DFT results

crystal; symmetry; theory; result
rhombohedral Pb₄GdSb₃O₁₃; No. 160; r2SCAN shifted to the HSE06 gap; "ordinary refractive index at 589 nm 2.26; RI at 589 nm (along c) 2.27"
monoclinic V₂Mo₂C₃; No. 12; r2SCAN; "electric field gradient V_zz at V -0.71 ×10²¹ V/m²; vanadium electric field gradient (EFG) asymmetry parameter 0.77; V quadrupolar coupling constant C_Q (absolute value) 0.886 MHz; V NQR frequency ν_NQR (highest line) 0.178 MHz; electric field gradient V_zz at Mo -3.85 ×10²¹ V/m²; molybdenum electric field gradient (EFG) asymmetry parameter 0.27"